Simulation summary

ZnCu₂La₃ [Cmmm] / r²SCAN / CIELAB lightness L*: 80 / redness (a*): -3 / b* value: 2 / metric chroma C*ab: 4
Ag₄Mg₇La₃ [C2/m] / r²SCAN / CIELAB lightness L*: 85 / redness (a*): -1 / b* value: 7 / metric chroma C*ab: 7